Calculated properties

1. MgP2S6Ti (space group C2): PBE+D3(BJ) (remark: not the ground state) a-axis lattice constant 5.998 angstrom, unit cell dimension b 10.39 angstrom, unit cell dimension c 6.578 angstrom, density 2.775 g/cm³, average distance from each atom to its closest neighbor 2.158 angstrom, angle β between the conventional lattice vectors a and c 107.6 °